{"formula": "CdZnS2", "sg": "Pmc21", "case": "(010) surface, 20.6 Å film", "xc": "r2SCAN", "EA [eV]": 3.98}
{"formula": "W2S2SeTe", "sg": "Cm, no. 8", "case": "two-dimensional crystal, 1 layer", "xc": "HSE06+D3", "remark": "doubtful", "EA [eV]": 3.78}
{"formula": "cesium iodate", "sg": "Pmn21, no. 31", "case": "(100) surface plane, 13.1 Å film", "xc": "r2SCAN+rVV10", "EA [eV]": 2.36}
{"formula": "platinum diselenide", "sg": "R-3m, no. 166", "case": "two-dimensional crystal, 3 layers", "xc": "r2SCAN+D3(BJ)", "EA [eV]": 4.65}